We ran EAM (force field) on AgCu7 [P4/mmm] and found that its elastic stiffness constant C44 is 57.74 GPa, its Voigt-Reuss-Hill Poisson ratio ν_VRH is 0.377, its longitudinal wave speed c_L in a polycrystal is 4.145 km/s, its transverse wave speed c_T in a polycrystalline solid is 1.843 km/s and its Debye temperature from elastic constants is 265.3 K.